Computed values

Q: What does r2SCAN meta-GGA give for Hf2Ta3WC6 (Cm)?
A: The electronic DOS in a window of about ±0.4 eV centered on the Fermi energy is 0.301 states/eV per atom.

Q: What does DFT (PBEsol) give for rhombohedral Ta<sub>3</sub>MnLi<sub>2</sub>O<sub>8</sub> (R3m) (uniaxial strain ε = +2% along [0001])?
A: The electronic DOS in a window of about ±0.4 eV centered on the Fermi energy is 0.282 states/eV per atom, the spin polarization near the Fermi level is 6.35 %, the maximum site-projected spin moment is 4.155 Bohr magnetons, the strain energy per atom is 1.444 meV per atom and the uniaxial stress (tension positive) is 2.401 GPa.

Q: What does r2SCAN meta-GGA give for monoclinic Ir<sub>5</sub>Pt<sub>3</sub>Si<sub>8</sub> (Cm) (in the unit cell of Pt<sub>3</sub>Ni<sub>5</sub>Si<sub>8</sub>)?
A: The electronic DOS in a window of about ±0.4 eV centered on the Fermi energy is 0.184 states/eV per atom.

Task: estimate the DFT (PBEsol) result for hexagonal Co<sub>6</sub>HfGe<sub>3</sub>Si<sub>3</sub> (P-6m2) (uniaxial strain ∥ [11-20]: +1.5%, transverse dimensions constant).
Answer: electronic DOS in a window of about ±0.4 eV centered on the Fermi energy 0.689 states/eV per atom, strain energy per atom 2.805 meV per atom and uniaxial stress (tension positive) 5.057 GPa